First-principles data

DFT (PBEsol) predicts that As substituting for Si (site 2 of 2) in R8 Si [R-3] (12.5% As) has a theoretical energy gap between occupied and unoccupied states of 0.000 eV.

DFT (LDA) gives a nanosheet of SnPt3S2Se6 (remark: doubtful) an ionisation energy of 5.88 eV.

DFT (PBE) gives trigonal CaMg2Sb2 (0001) [P-3m1, #164] (22.7 Å thick film) a surface energy of 0.51 J m⁻².

PET-MAD-S 1.6 (machine-learned potential) gives rhombohedral GaAl4As4Sb (11-20) [R3m, #160] (6.1 Å thick film) a surface energy of 0.79 J m⁻².

PET-MAD-S 1.6 (machine-learned potential) predicts that Cr2CO [P-6m2] has a bulk modulus of 289 GPa.

DFT (PBEsol) predicts that tin substituting for aluminum (site 3 of 3) in orthorhombic TiTaAl6 [Cmmm, #65] (+1.5% biaxial strain in the (001) plane ({110} in the parent tetragonal cell), 1/24 doping) has a N(E) within ~0.4 eV of EF of 0.290 states/eV per atom.

RPBE gives WC-type NbN a N(E) within ~0.2 eV of EF of 0.113 states/eV per atom.

DFT (PBE) gives trigonal Sn2GeSeTe2 (11-20) [P3m1, #156] (8.7 Å thick film) a surface energy of 0.19 J m⁻².

PBE+D3(BJ) predicts that TaNbW2SSe7 [Pm] has a V/N of 20.2 Å3/atom.

PET-OMat-S+D3(BJ) (machine-learned potential) gives the (100) surface of Ga3AsSb2 [I-4m2] (8.5 Å film) a surface energy of 0.68 J m⁻².

DFT (PBE) predicts that monoclinic TiVO4 [Cm, #8] has a mass density of 3.805 g/cm3, a mean nearest-neighbour distance of 1.832 Å, an a of 12.23 Å, a b of 3.710 Å, a cell length c of 6.552 Å and a conventional-cell β of 107.1 degrees.

rev-vdW-DF2 predicts that tetragonal Pb2Sn2TeSe3 [I4/mmm, #139] (remark: doubtful: it includes the strain energy of another functional's geometry) has a mixing energy relative to PbSnTe2 and PbSnSe2 in the P4/mmm structure of 27.47 meV atom⁻¹.